Simulation summary

Calculations on Bi incorporated on the In sublattice (Bi_{In}) in bixbyite indium oxide (charge +1, spin 1/2, on the In site with 6 O at a mean 2.19 Å, about C2 symmetry, nucleus: In with 6 O at 2.15 to 2.20 Å, 3.89 Å from the atom with the most spin, mean of 2 alike) with r2SCAN on HSE06 geometries (remark: the isotropic part lacks core polarization) yield an isotropic part of the ¹¹⁵In hyperfine interaction of 25.6 MHz and a ¹¹⁵In dipolar hyperfine coupling T (A∥ = A_iso + 2T) of 1.18 MHz.